Simulation summary

We ran PBEsol on P incorporated on the Si sublattice in TiSi₂ in Cmcm (4c Si position, closest atom Si at 2.38 Å) (remark: not checked against measurements) and found that its E_f − E_f,min for P sites, Ti-rich limit bounded by zero native defect formation energy is 0.00 eV, its E_f − E_f,min for P sites, Si-rich limit bounded by zero native defect formation energy is 0.00 eV and its relative formation energy of P (most stable site = 0) at chemical potentials midway between the two limits is 0.00 eV.